Simulation summary

| Crystal | Symmetry | Case | Theory | Remark | Result |
|---|---|---|---|---|---|
| the aqueous cleavage of the Ge-H bond of Ge(GeH3)2F-H (a cluster model of germanium) by HF | - | 3 further explicit waters, etchant at 1 mol/L, associative path | LC-ωPBE-D3(BJ)/SMD//B3LYP-D4 | this method missed its lab check; the change with temperature is unreliable; ωB97M-V's barriers for Ge and SiGe are far above those from measured etch rates | per-bond log10 TST rate (rate in s⁻¹) for 1 M etchant at T = 80 °C -7.2 |
| Si(111):Cl with a single Cl on every topmost Si atom | - | surface Cl atom (bonded to Si; level with the surface's top heavy atom; one of 9 alike) | r2SCAN+rVV10 | - | d(Cl–Si) 2.06 angstrom |
| isolated Rh adatom on Rh(111) with 0.25 ML of Zn substituted into the surface layer | - | - | r2SCAN+rVV10 | not checked against measurements; the slab's magnetism may be an artefact; the added element's arrangement is assumed | minimum activation energy for surface diffusion by hopping 0.338 eV |
| TS geometry for migration of atomic oxygen into the Mo3Si(110) surface terminated by Si | - | the most weakly bound atom of an adsorbed layer of 4.4 O atoms/nm² (3 per cell), with the others left on the surface, between its most stable site up to 2.15 Å deep and that 2.15 to 4.3 Å deep | rev-vdW-DF2 | - | O height above the topmost atoms of the clean surface -4.17 angstrom; O–Si NN distance 1.69 angstrom; O–Mo NN distance 2.03 angstrom; distance between O and its nearest O neighbour in the adsorbed layer 5.98 angstrom; partial charge on O from Bader analysis -1.44 e |
| polar orthorhombic HfO2 (space group Pca2₁) | - | -3% biaxially strained (111) film, homogeneous polarization reversal, O ions traversing the metal planes, Pbcm path | DFT (r2SCAN) | the same calculation in r2SCAN+rVV10 missed its lab check; real films switch at far lower fields | theoretical intrinsic coercivity from the steepest slope of the polarization-reversal path, forward 16.6 MV/cm; intrinsic coercive field for backward switching, from the steepest slope of the energy path 16.6 MV/cm |
| F/NH-terminated amorphous Si3N4 (4.3 F nm⁻², 4.3 NH nm⁻²) | - | reaction F* + HfCl4 → Cl* + HfFCl3, 1.16 nm² surface unit cell | HSE06-D3(BJ)//r2SCAN+rVV10 | r2SCAN+rVV10 missed its lab check on barriers; its edge-sharing tetrahedra may be unusually reactive; one patch of a glass that a learned potential made; the slab has a lower form | energy barrier with respect to the adsorbed state 1.14 eV; energy of the transition state with respect to the separated reactants -0.02 eV |
| InGaZnO4 in the amorphous phase | - | O atom (neighbours Ga at 1.85 Å (which has 4 O), In at 2.19 Å (6 O), In at 2.23 Å (6 O), In at 2.63 Å (6 O); 3.93 Å from the defect) at an O vacancy (charge +2; the missing O was bonded to 2 Ga and 1 Zn; nearest metals Ga at 2.3 Å, Zn at 2.4 Å, Ga at 2.4 Å, Ga at 3.1 Å and In at 3.5 Å) | DFT (r2SCAN) | not checked against measurements; a learned potential made the glass; without the cell's charged background, about 0.2 eV higher per unit of positive charge; with the core hole its sign may differ | initial-state contribution to the O 1s binding energy shift from the average over O atoms in the defect-free film 0.00 eV; O 1s BE shift (initial state only, same atom, defective minus pristine) 0.47 eV |
| OH⁻ attack on a Sn(OH)2F-OSn(OH)3 cluster representing SnO2 with Sn–O bond rupture in aqueous medium | - | hydrolytic pathway, 1 M etchant, 3 added explicit waters | PBE0-D3(BJ)/SMD//B3LYP-D4 | this method missed its lab check; includes the metal's uptake of water; the metal may hold too few waters; forms with a further bridge, which can be much lower, were left out | G(reactant complex) − G(separated reactants) at 25 °C -134.5 kJ mol⁻¹; Gibbs free energy of activation for Sn–O bond cleavage at 25 °C relative to the separated reactants -92.3 kJ mol⁻¹; G(product complex) − G(separated reactants) at 25 °C -114.6 kJ mol⁻¹ |
| dissociation of adsorbed cyclo[CH2CHCHCHCHCH] into adsorbed C6H6 and H on the Ru(10-11) surface | - | - | r2SCAN+rVV10//rev-vdW-DF2 | not checked against measurements | reaction energy at infinite separation of the adsorbed species -0.92 eV |
| gas-phase ion-pair formation e⁻ + Ga(acac)3 → Ga(acac)2⁺ + acac⁻ + e⁻ | - | acac: acetylacetonato | r2SCAN-D4//ωB97X-D3(BJ) | not checked against measurements | thermodynamic threshold energy at 0 K 6.04 eV |
| WO3 | P2_1/c, monoclinic | C-on-W substitution | DD-RSH-CAM | - | shortest C–O separation, defect charge +2 1.24 angstrom; magnitude of the C displacement from its lattice site for defect charge +2 1.52 angstrom; shortest C–O separation, defect charge -2 1.25 angstrom; magnitude of the C displacement from its lattice site for defect charge -2 1.26 angstrom |
| gaseous SbCl3(NH3) | - | name: amminetrichloroantimony | PBE0-D3(BJ)//ωB97X-D3(BJ) | not checked against measurements | vertical IE 9.57 eV; adiabatic ionization energy (AIE) 8.97 eV; adiabatic EA with the anion optimized to a complex of weakly interacting fragments 1.67 eV; VDE (fragmented anion, loosely held together) 3.75 eV |
| wurtzite ZnO(0001), hydroxylated at 5.6 bridging OH per nm², with Cl substituted for 0.9 OH per nm² | - | reaction OH(surface) + 1/2 Cl2(g) → Cl(surface) + 1/2 O2(g) + 1/2 H2(g), surface unit cell of 1.08 nm² | r2SCAN+rVV10 | not checked against measurements; a rebuilt layer, which a real surface needn't reach; the polar slab has an unscreened field | average reaction energy from zero to this coverage 0.33 eV |
| Si–N bond cleavage in the silicon nitride cluster model Si(NH2)3-NH2 by HF with H3PO4 in aqueous solution | - | 3 additional explicit water molecules, 1 M preassociated etchant, associative pathway | ωB97M-V/SMD//B3LYP-D4 | this method missed its lab check | G(reactant complex) − G(separated reactants) at 25 °C -31.8 kJ mol⁻¹; free energy of the Si–F bond-forming transition state TS1 relative to the isolated reactants at 25 °C -8.5 kJ mol⁻¹; Gibbs free energy of the first intermediate (adduct) relative to the separated reactants at 25 °C -94.5 kJ mol⁻¹; ΔG(IM2) relative to isolated reactants (adduct, T = 25 °C) -81.9 kJ mol⁻¹; G(TS3) − ΣG(isolated reactants) for Si–O bond making with H transfer at 25 °C -62.2 kJ mol⁻¹; Gibbs energy of the third reaction intermediate (adduct) minus the summed Gibbs energies of the individual reactants at 25 °C -135.2 kJ mol⁻¹ |
| fcc Rh(111) / Al-terminated θ-CuAl2(110) junction | - | stacking listed from the bottom, 3:1 coincidence supercell, up to 2.6% strain, close-packed rows aligned | r2SCAN + Landauer transport | this method missed its lab check on sharp joins of pure metals; an idealized interface; it has moments that may be an artifact | specific resistance of the spin-up channel 3.26 fΩ m²; spin-down specific resistance 3.34 fΩ m² |
| 5-layer stack of MoS2 in AbA CaC BcB CbC BaB stacking | - | registry given bottom first, anions in caps | DFT (LDA) | not checked against measurements | out-of-plane distance between the interfacial atomic planes of layers 1 and 2 from the bottom 2.893 angstrom; out-of-plane distance between the interfacial atomic planes of layers 2 and 3 from the bottom 2.897 angstrom; out-of-plane distance between the interfacial atomic planes of layers 3 and 4 from the bottom 2.929 angstrom; out-of-plane distance between the interfacial atomic planes of layers 4 and 5 from the bottom 2.895 angstrom |